Calculated properties

v2-sregTM predicts that a thin film exposing the (110) face of Hf₂Pt₃Pd (thickness: approx. 7 Å) has a DOS within ~0.2 eV of EF of 0.465 states/eV per atom.
r2SCAN+rVV10+SOC predicts that monoclinic YTl₂BiS₄ (No. 10) has a theoretical largest eigenvalue gap in the neighborhood of the Fermi level of 0.509 eV and a theoretical energy gap between occupied and unoccupied states of 0.509 eV.
mBEEF predicts that the (100) face of tetragonal HfTaAu (No. 129) (8.6 Å thick layer) has a DOS within ~0.2 eV of EF of 0.810 states/eV per atom.
DFT-LDA gives BaRhCuSn2 (F222) a DOS within ~0.4 eV of EF of 0.682 states/eV per atom.
HSE gives the (101) face of tetragonal Hf₅SnSb₂ (No. 140) (12.5 Å thick layer) a DOS within ~0.2 eV of EF of 0.513 states/eV per atom.
HSE predicts that Te substituting for P (Te_{P}) (site 3 of 3) in triclinic Na₂Ge₃P₃ (No. 2) (1 in every 18 substituted) has a theoretical largest eigenvalue gap in the neighborhood of the Fermi level of 1.571 eV and a theoretical energy gap between occupied and unoccupied states of 0.000 eV.
PBEsol+SOC predicts that La2AlSi (Amm2) has a V/N of 26.3 A^3/atom.
GGA-PBEsol gives tetragonal RbKCdO₂ (No. 107) an electron effective mass of 0.67 m_e.
r2SCAN+SOC predicts that Al substituting for Mg (Al_{Mg}) (12-fold site) in hexagonal SrMg₆Zn₄ (No. 187) (1 in every 18 substituted) has a DOS within ~0.4 eV of EF of 0.339 states/eV per atom.
sX-LDA predicts that triclinic SrCa₅Ir₂O₁₂ (No. 1) has a largest local spin magnetic moment μ_spin of 1.909 Bohr magnetons.
GGA-PBEsol gives Nb2Ru (I4/mmm) a DOS within ~0.2 eV of EF of 0.927 states/eV per atom, an average Fermi velocity of 4.099 10⁵ m/s, a G_VRH of 60.47 GPa, an E_VRH of 166.9 GPa, an elastic stiffness coefficient c11 of 299.8 GPa and an elastic stiffness coefficient c12 of 244.7 GPa.
HSE gives Cd substituting for Mn (Cd_{Mn}) (next to 4 Nb and 4 Ti) in orthorhombic Ti₃NbMn₄ (No. 47) (25% Cd-doped) a DOS within ~0.4 eV of EF of 0.506 states/eV per atom.
AM05 predicts that the (11-20) surface of ZrAuGa (P63mc) (4.4 Å film) (remark: doubtful: it includes the strain energy of another functional's geometry) has a surface energy per unit area of 1.69 J/m^2.
r²SCAN predicts that Lu substituting for Ca in Ba2CaAl2P4 (P-1) (1 in 4) has a unit cell dimension a of 4.059 angstrom, a lattice parameter b of 7.578 angstrom, a lattice constant c of 7.975 angstrom, an average nearest-neighbor distance at the 10-coordinate dopant site of 3.062 angstrom and a change in cell volume per atom of -1.239 %.
r²SCAN gives triclinic Y₆Bi₂Sb₃Te (No. 2) a unit cell dimension a of 4.412 angstrom, a lattice parameter b of 8.834 angstrom and a lattice constant c of 9.867 angstrom.
r2SCAN+SOC gives the (11-20) surface of YScCS (P63mc) (8.9 Å film) (remark: doubtful: it includes the strain energy of another functional's geometry) a surface energy per unit area of 1.63 J/m^2.